First-principles data

Task: estimate the PET-OMat-S (machine-learned potential) result for CsRbAu2Te2 (P2/m) (2 + 2 superlattice) (remark: doubtful: it relaxed to a cell whose proportions differ from the given one's by over 8%).
Answer: bulk modulus K 10 GPa

Task: estimate the PBEsol result for rhombohedral Ca3La3Pb2 (R-3m, No. 166) (1/1 SL).
Answer: bulk modulus K 36 GPa

Task: estimate the EAM (force field) result for orthorhombic FeMoCo3Pt3 (Pmm2, No. 25) (2/2 SL).
Answer: bulk modulus K 206 GPa

Task: estimate the LDA result for trigonal ordered Cd0.75Hg0.25Se0.5Te0.5 (P3m1, No. 156).
Answer: bulk modulus K 50 GPa

Task: estimate the PET-OMat-S (machine-learned potential) result for monoclinic ordered Al0.5Ga0.5As0.5Sb0.5 (Pm, No. 6) (1/1 SL).
Answer: bulk modulus K 53 GPa

Q: What does PET-OMAD-S (machine-learned potential) give for hexagonal ordered Ba0.5Sr0.5PtAs (P-6m2, No. 187) (2/2 SL)?
A: The bulk modulus K is 73 GPa.

Task: estimate the PET-MAD-S 1.6 (machine-learned potential) result for orthorhombic Li2Al3Ag3 (Pmmm, No. 47) (1/1 SL).
Answer: bulk modulus K 71 GPa

Q: What does PET-OMat-S (machine-learned potential) give for monoclinic Ga4PAsBiSb (Cm, No. 8) (1/1 SL)?
A: The bulk modulus K is 49 GPa.

Task: estimate the PET-OMat-S+D3(BJ) (machine-learned potential) result for monoclinic NaAgIn2Se4 (Pc, No. 7) (2/2 SL).
Answer: bulk modulus K 39 GPa

Task: estimate the PET-OMat-S (machine-learned potential) result for trigonal CoPtNi2Cu2 (P3m1, No. 156) (1/1 SL).
Answer: bulk modulus K 185 GPa

Task: estimate the SevenNet-0 (machine-learned potential) result for rhombohedral Zr3Nb3Hg2 (R-3, No. 148) (2/2 SL).
Answer: bulk modulus K 110 GPa

Task: estimate the MACE-MPA-0 (machine-learned potential) result for TiPdPtNiSi4 (Pm) (1 + 1 superlattice).
Answer: bulk modulus K 146 GPa

Task: estimate the SevenNet-0 (machine-learned potential) result for monoclinic ordered CoNiGe0.5Si1.5 (Pm, No. 6).
Answer: bulk modulus K 172 GPa

Q: What does PET-MAD-S 1.6+D3(BJ) (machine-learned potential) give for NaAgCl2 (P4/mmm) (1 + 1 superlattice)?
A: The bulk modulus K is 41 GPa.

Task: estimate the PET-OMAD-S (machine-learned potential) result for orthorhombic SnPbCSi (Pmm2, No. 25) (1/1 SL).
Answer: bulk modulus K 70 GPa

Q: What does PET-OMAD-S (machine-learned potential) give for trigonal Ba2AgAuBi2 (P-3m1, No. 164) (2/2 SL)?
A: The bulk modulus K is 38 GPa.

Q: What does PET-OMAD-S (machine-learned potential) give for orthorhombic ordered Mg0.5Cd0.5Se0.5S0.5 (I2_12_12_1, No. 24) (1/1 SL)?
A: The bulk modulus K is 53 GPa.

Task: estimate the SevenNet-l3i5 (machine-learned potential) result for orthorhombic ordered ScTa0.5Nb0.5RuFe (Pma2, No. 28) (2/2 SL).
Answer: bulk modulus K 144 GPa

Task: estimate the PBE result for CuAu-ordered Ga2AsP (P-4m2) (1 + 1 superlattice).
Answer: bulk modulus K 68 GPa

Task: estimate the PET-OMat-S (machine-learned potential) result for orthorhombic HfZnCd (Pma2, No. 28) (2/2 SL).
Answer: bulk modulus K 99 GPa

Task: estimate the PBE+D3(BJ) result for GeSSe (P3m1).
Answer: bulk modulus K 39 GPa

Task: estimate the PET-OMat-S (machine-learned potential) result for tetragonal Ru2ZnSn (P4/mmm, No. 123).
Answer: bulk modulus K 173 GPa

Task: estimate the PET-OMat-S (machine-learned potential) result for trigonal ordered Mo0.5W0.5N (P-3m1, No. 164) (1/1 SL).
Answer: bulk modulus K 350 GPa

Task: estimate the MEAM (force field) result for orthorhombic MnFeCo6 (Pmm2, No. 25) (1/1 SL).
Answer: bulk modulus K 197 GPa